First-principles data

Pd2Co3Ni2 [R3m], -3% biaxial strain in the (11-20) plane | PBEsol | near-Fermi-level density of states (DOS, window half-width ≈ 0.2 eV) 1.177 states/eV per atom | near-EF spin polarization -72.33 % | largest local magnetic moment (spin contribution) 1.815 μ_B | E(ε) − E(0) 28.05 meV atom⁻¹ | mean biaxial stress (tension positive) -12.75 GPa
ZrIr2Co [P4/mmm], -3.6% biaxial strain in the (100) plane, other dimensions held | HISS+SOC | near-Fermi-level density of states (DOS, window half-width ≈ 0.2 eV) 0.414 states/eV per atom | ⟨vF⟩ 6.169 10⁵ m/s | E(ε) − E(0) 71.12 meV atom⁻¹ | mean biaxial stress (tension positive) -23.98 GPa
V2Cu [P-3m1] | LDA | near-Fermi-level density of states (DOS, window half-width ≈ 0.2 eV) 1.247 states/eV per atom
Ru3CuAl4 [Cmmm] | HSE06 | near-Fermi-level density of states (DOS, window half-width ≈ 0.2 eV) 0.176 states/eV per atom
VCo3B2 [P6/mmm] | vdW-DF2 | near-Fermi-level density of states (DOS, window half-width ≈ 0.2 eV) 0.812 states/eV per atom
CoNi3Al4 [Pmmm] | AM05 | near-Fermi-level density of states (DOS, window half-width ≈ 0.2 eV) 0.489 states/eV per atom
Au5Ag4Bi [P3m1] | optB88-vdW | near-Fermi-level density of states (DOS, window half-width ≈ 0.2 eV) 0.303 states/eV per atom
KNp2Te6 [Immm], +1% biaxial strain in the (001) plane | r2SCAN | near-Fermi-level density of states (DOS, window half-width ≈ 0.2 eV) 0.509 states/eV per atom | near-EF spin polarization 98.79 % | largest local magnetic moment (spin contribution) 3.591 μ_B | E(ε) − E(0) 1.131 meV atom⁻¹ | mean biaxial stress (tension positive) 0.528 GPa